Computed values

[PET-OMat-S (machine-learned potential)] Ba3Pd2Zn4 (C2/m): bulk elastic modulus = 34 GPa
[GAM] NaAg3ZrSeS3 (R3m): bulk elastic modulus = 23 GPa
[PET-MAD-S 1.6 (machine-learned potential)] In2GaAl2As5 (C2/m): bulk elastic modulus = 74 GPa
[MACE-MPA-0 (machine-learned potential)] VIr2Al8 (Immm): bulk elastic modulus = 151 GPa
[r2SCAN meta-GGA] Pt5In3 (Pbam): bulk elastic modulus = 183 GPa
[MEAM (force field)] MnFe2Ni2 (R-3m): bulk elastic modulus = 164 GPa
[MACE-MPA-0 (machine-learned potential)] Na2Be5Zn3P6 (Cm): bulk elastic modulus = 62 GPa
[r2SCAN meta-GGA] ZnAl2SeTe3 (P1): bulk elastic modulus = 37 GPa
[PET-OMat-S (machine-learned potential)] Mo3W5Cr (Imm2): bulk elastic modulus = 272 GPa
[MACE-MPA-0 (machine-learned potential)] GdZnSn2 (P4/nmm): bulk elastic modulus = 66 GPa
[PET-OMat-S (machine-learned potential)] RuCo2AlC (P4/mmm): bulk elastic modulus = 224 GPa
[DFT (PBEsol)] Ba2LaAg6 (P6/mmm): bulk elastic modulus = 45 GPa
[PET-OMat-S (machine-learned potential)] Hf2Zr3TiFeSe2 (Cm): bulk elastic modulus = 116 GPa
[MACE-MPA-0 (machine-learned potential)] Ir4As4Te3Se (R3): bulk elastic modulus = 137 GPa
[MACE-MPA-0 (machine-learned potential)] In2GaAsSb2 (I-4m2): bulk elastic modulus = 46 GPa
[PET-MAD-S 1.6 (machine-learned potential)] Y9Zn2Ga (Cmmm): bulk elastic modulus = 47 GPa
[DFT (PBEsol)] VCoSi (R-3m): bulk elastic modulus = 195 GPa
[PET-OMAD-S (machine-learned potential)] Mg2Au2Ag3 (C2/m): bulk elastic modulus = 99 GPa
[DFT (PBEsol)] K2SrCr2O8 (R-3m): bulk elastic modulus = 43 GPa
[r2SCAN meta-GGA] Fe3RuP4 (C2): bulk elastic modulus = 212 GPa
[PET-OMat-S (machine-learned potential)] Bi2AsS (R-3m): bulk elastic modulus = 58 GPa
[DFT (PBEsol)] Cs2Te3 (Immm): bulk elastic modulus = 18 GPa
[DFT-LDA] Cu2ZnHfS4 (P-42m): bulk elastic modulus = 99 GPa
[rVV10] Al2S3 (Cmc21): bulk elastic modulus = 45 GPa